First-principles data

We ran LAK with a full core hole on r2SCAN geometries on an O atom (neighbours In at 2.16 Å (which has 6 O), In at 2.16 Å (5 O), In at 2.18 Å (5 O), In at 2.24 Å (6 O)) in amorphous phase of In-Ga-Zn-O with 3:2:1 cation stoichiometry (defect-free, melt-quenched sample 7, broadened by 1 eV, energy scale aligned to the experimental peak of ZnO) (remark: not checked against measurements; a learned potential made the glass) and found that its O K-edge absorption intensity at the top of peak 1 of 2 (as a cross section) is 1.08 Mb and its oxygen K-edge photoabsorption cross section at peak 2 of 2 is 1.03 Mb.
When an O atom (neighbours In at 2.06 Å (which has 5 O), In at 2.12 Å (6 O), In at 2.15 Å (6 O); 3.86 Å from the defect) at an O vacancy (charge +2; the missing O was bonded to 4 In; nearest metals In at 2.1 Å, In at 2.1 Å, In at 2.6 Å, In at 3.0 Å and In at 3.5 Å) in a-In2O3 (spectrum broadened by 1 eV, photon energies calibrated using the experimental ZnO peak) is calculated with r2SCAN with half a core hole (remark: not checked against measurements; a learned potential made the glass), the O K-edge absorption intensity at the top of peak 1 of 4 (as a cross section) is 1.07 Mb, the oxygen K-edge photoabsorption cross section at peak 2 of 4 is 0.79 Mb, the O K-edge XANES intensity at the top of peak 3 of 4 (as a cross section) is 0.95 Mb and the cross section at the 4th of 4 maxima in the O K-edge XANES is 0.46 Mb.
We ran r2SCAN with a full core hole on an O atom (neighbours Ga at 1.82 Å (which has 5 O), In at 2.10 Å (5 O), In at 2.21 Å (5 O)) in a-InGaO (In:Ga = 1:2) (defect-free, melt-quenched sample 8, broadened by 1 eV, energy scale aligned to the experimental peak of ZnO) (remark: not checked against measurements; a learned potential made the glass) and found that its O K-edge absorption intensity at the top of peak 1 of 4 (as a cross section) is 1.27 Mb, its oxygen K-edge photoabsorption cross section at peak 2 of 4 is 0.94 Mb, its O K-edge XANES intensity at the top of peak 3 of 4 (as a cross section) is 0.78 Mb and its cross section at the 4th of 4 maxima in the O K-edge XANES is 0.33 Mb.
When an O atom (of a hydroxyl; neighbours Ga at 1.91 Å (which has 5 O), In at 2.16 Å (6 O); H at 0.979 Å; 0.98 Å from the defect) at interstitial H (charge +1; as a hydroxyl; nearest metals Ga at 2.4 Å, Ga at 2.7 Å, In at 2.7 Å, Zn at 2.8 Å and Ga at 2.9 Å) in amorphous In-Ga-Zn oxide (In:Ga:Zn = 2:3:1) (1 eV broadening, energy scale calibrated to ZnO's measured peak) is calculated with r2SCAN with half a core hole (remark: not checked against measurements; a learned potential made the glass), the O K-edge absorption intensity at the top of peak 1 of 3 (as a cross section) is 0.79 Mb, the oxygen K-edge photoabsorption cross section at peak 2 of 3 is 1.18 Mb and the O K-edge XANES intensity at the top of peak 3 of 3 (as a cross section) is 0.64 Mb.